Compound & Symmetry & Case & Method & Volume per atom [Å3/atom] \\
\hline
orthorhombic TiMoAl$_{2}$ intermetallic & Pmmm & at a pressure of 3 GPa & SevenNet-l3i5 (machine-learned potential) & 15.4 \\